First-principles data

| formula | space group | system | functional | adsorption energy of O by a learned potential, on a structure that it relaxed and DFT didn't [eV] | adsorption energy of OH by a learned potential, on a structure that it relaxed and DFT didn't [eV] | adsorption energy of O less that of OH by a learned potential, on a structure that it relaxed and DFT didn't [eV] |
|---|---|---|---|---|---|---|
| yttrium iridium silicide YIr₂Si₂ | I4/mmm, tetragonal | (001)-oriented surface | learned potential, on a structure that it relaxed and DFT didn't | -1.99 | -1.64 | -0.35 |